[PBEsol on HSE06 geometries] diamond cubic Si [Fd-3m], Se substitutional next to a lattice vacancy (SeSi–VSi), charge -1, spin 1/2, about Cs symmetry, nucleus: Si with 4 Si at 2.36 to 2.40 Å, 4.12 Å from the atom with the most spin, mean of 2 alike (remark: not a gapped ground state in this method; sensitive to the k-mesh): site spin magnetisation (Voronoi-cell integration) = 0.019 electrons
[DD-PBE0 on HSE06 geometries] m-HfO2, N dopant on an O site next to a N dopant on an O site (NO–NO), charge +2, spin 1, on the O site with 3 Hf at a mean 2.08 Å and the O site with 3 Hf at a mean 2.08 Å, about C1 symmetry, nucleus: Hf with 5 O at 2.01 to 2.16 Å and 2 N at 2.22 to 2.35 Å, 2.22 Å from the atom with the most spin: site spin magnetisation (Voronoi-cell integration) = 0.079 electrons
[r2SCAN on HSE06 geometries] β-Si3N4 [P63/m], Si antisite on the N site next to H in an interstitial position (Si(N)–H(i)), charge +1, spin 1/2, on the N site with 3 Si at a mean 1.74 Å, about Cs symmetry, nucleus: Si with 4 N at 1.68 to 1.97 Å and 1 Si at 2.36 Å, 2.36 Å from the atom with the most spin (remark: this charge is never the stable one): site spin magnetisation (Voronoi-cell integration) = 0.124 electrons
[HSE06] 3C-SiC, C vacancy next to H in an interstitial position (V(C)–H(i)), 3C polytype, charge 0, spin 1/2, about C2v symmetry, nucleus: Si with 3 C at 1.88 to 1.97 Å, 3.18 Å from the atom with the most spin, mean of 2 alike: site spin magnetisation (Voronoi-cell integration) = 0.036 electrons, spin-up minus spin-down s occupation in the atom's PAW sphere = -0.001 electrons, p contribution to the site's PAW-sphere spin magnetisation = -0.001 electrons, d contribution to the site's PAW-sphere spin magnetisation = 0.007 electrons
[r2SCAN on HSE06 geometries] alpha-quartz SiO2, F in an interstitial position (F(i)), charge 0, spin 1/2, about C1 symmetry, nucleus: Si with 4 O at 1.59 to 1.62 Å, 3.63 Å from the atom with the most spin: site spin magnetisation (Voronoi-cell integration) = 0.006 electrons